{"formula": "InNbO4", "sg": "Cmmm", "case": "+2.4% biaxial strain in the (010) plane", "xc": "HSE06@PBE", "calculated band gap [eV]": 3.90}
{"formula": "KNbO3", "sg": "Pm-3m", "case": "-2.25% biaxial strain in the (110) plane", "xc": "HSE06@PBE", "calculated band gap [eV]": 3.33}
{"formula": "CaTiO₂Se", "sg": "P3m1", "xc": "HSE06", "calculated band gap [eV]": 1.57}
{"formula": "TaSiC₂", "sg": "P3m1", "case": "(0001) biaxial strain, ε = +4.5%", "xc": "PW91", "calculated band gap [eV]": 0.00}
{"formula": "NaAsSSe", "sg": "R3m", "case": "on the lattice of NaSbSSe", "xc": "PBE", "calculated band gap [eV]": 0.58}
{"formula": "WS₂", "case": "nanosheet", "xc": "LDA", "calculated band gap [eV]": 2.00}
{"formula": "Mo₄SSe₇", "sg": "P3m1", "case": "(0001) biaxial strain, ε = -0.5%", "xc": "PBE", "calculated band gap [eV]": 0.60}
{"formula": "ZrCl₄", "sg": "P2/c", "case": "[010], [001] shear strain component = +1.5%", "xc": "HSE06@PBE", "calculated band gap [eV]": 5.17}